Simulation summary

Within r2SCAN+rVV10, the rubidium lithium iodide Rb₄LiI₅ (space group R3̄m, No. 166) is found to have an effective mass of electrons of 0.34 m_e.

RbSrMoF6 (space group Imma) was studied in r2SCAN+U, where its effective mass of electrons equals 1.30 m_e.

the cesium strontium tin bromide Cs₃Sr₂SnBr₉ (space group P3̄m1, No. 164) was studied in r2SCAN+rVV10, where its effective mass of electrons equals 0.69 m_e.

C₅H₉NO₂ (space group P2₁2₁2₁, No. 19) was studied in r2SCAN+rVV10, where its effective mass of electrons equals 5.00 m_e.

Within DFT-r2SCAN, the cesium sodium tin oxide CsNaSnO₃ (space group Cmcm, No. 63) is found to have an effective mass of electrons of 0.40 m_e.

Within r2SCAN+rVV10, caesium hexachlorotantalate (space group C2/c, No. 15) is found to have an effective mass of electrons of 4.40 m_e.

Within r2SCAN+rVV10, C₂₀H₁₂Cl₄N₂ (space group P2₁/c, No. 14) is found to have an effective mass of electrons of 5.00 m_e.

Within r2SCAN+U+rVV10, the thallium indium vanadium chloride Tl₂InVCl₆ (space group P1̄, No. 2) is found to have an effective mass of electrons of 4.70 m_e.

Cs₂WBr₄Cl₂ (space group C2/m, No. 12) was studied in r2SCAN+U+rVV10, where its effective mass of electrons equals 4.60 m_e.

Within DFT-r2SCAN, the gallium chromium sulfide GaCr₅S₈ (space group Cm, No. 8) is found to have an effective mass of electrons of 2.10 m_e.

ZnC₂O₄·4H₂O (space group P3₁21, No. 152) was studied in r2SCAN+rVV10, where its effective mass of electrons equals 13.00 m_e.

C9H3F5O2 (space group P-1) was studied in r2SCAN+rVV10, where its effective mass of electrons equals 7.00 m_e.

Ag₂ZnBr₂Cl₂ (space group Pmn2₁, No. 31) was studied in r2SCAN+rVV10, where its effective mass of electrons equals 0.34 m_e.

FeIrCl6 (space group P-31c) was studied in r2SCAN+U+rVV10, where its effective mass of electrons equals 44.00 m_e.

Within DFT-r2SCAN, Bi14O20(SO4) (space group Cm) is found to have an effective mass of electrons of 0.80 m_e.

ScSb₃Te₆ (space group R3̄m, No. 166) was studied in r2SCAN+rVV10, where its effective mass of electrons equals 0.58 m_e.

calcium hafnium oxide (space group R3̄c, No. 167) was studied in DFT-r2SCAN, where its effective mass of electrons equals 0.72 m_e.

C₁₁H₆Cl₂FN (space group P1̄, No. 2) was studied in r2SCAN+rVV10, where its effective mass of electrons equals 4.70 m_e.

InSbO₃ (space group R3m, No. 160) was studied in DFT-r2SCAN, where its effective mass of electrons equals 0.49 m_e.

the cesium silver iridium fluoride Cs₂AgIrF₆ (space group Fm3̄m, No. 225) was studied in DFT-r2SCAN, where its effective mass of electrons equals 0.82 m_e.

Rb3Tl3MgBr8 (space group R-3m) was studied in r2SCAN+rVV10, where its effective mass of electrons equals 0.54 m_e.

Within r2SCAN+U, the calcium chromium tantalum oxide Ca₂CrTaO₆ (space group C2/m, No. 12) is found to have an effective mass of electrons of 0.80 m_e.

Within DFT-r2SCAN, the bismuth niobium oxide Bi₅Nb₂O₁₂ (space group C2/m, No. 12) is found to have an effective mass of electrons of 6.60 m_e.

Within DFT-r2SCAN, Rb₅Nb₃OF₁₈ (space group I4cm, No. 108) is found to have an effective mass of electrons of 1.80 m_e.

LuSnSbO₆ (space group P312, No. 149) was studied in DFT-r2SCAN, where its effective mass of electrons equals 0.36 m_e.

the francium chromium telluride Fr₄CrTe₄ (space group I4̄2m, No. 121) was studied in r2SCAN+rVV10, where its effective mass of electrons equals 4.10 m_e.

Within DFT-r2SCAN, Li4Dy3YS8 (space group R-3m) is found to have an effective mass of electrons of 0.49 m_e.

the rubidium dysprosium sulfide RbDyS₂ (space group R3̄m, No. 166) was studied in r2SCAN+rVV10, where its effective mass of electrons equals 0.53 m_e.

Within DFT-r2SCAN, the barium cobalt nitride BaCoN (space group Pnma, No. 62) is found to have an effective mass of electrons of 0.37 m_e.

Within r2SCAN+U, the cerium yttrium chloride CeYCl₅ (space group P2₁/m, No. 11) is found to have an effective mass of electrons of 16.00 m_e.

the terbium molybdenum boride TbMoB₄ (space group Pbam, No. 55) was studied in DFT-r2SCAN, where its effective mass of electrons equals 0.53 m_e.

Within r2SCAN+U, the barium manganese titanium oxide Ba₄Mn₃TiO₁₂ (space group R3̄m, No. 166) is found to have an effective mass of electrons of 27.00 m_e.